monoclinic barium copper sulfide (Ba2Cu2S3) [C2/m, no. 12] / DFT (r2SCAN) / high-frequency dielectric constant ε_∞ (r2SCAN): 6.09
chalcopyrite zinc silicon arsenide / DFT (r2SCAN) / high-frequency dielectric constant ε_∞ (r2SCAN): 10.92 [measured: electronic permittivity 10.308 (in the basal plane)]